Computed values

Crystal & Symmetry & Case & Method & Calculated bandgap energy [eV] \\
\hline
AgMgCuS$_{2}$ & Pccm & pressurized to 1.5 GPa & HSE06 & 2.73 \\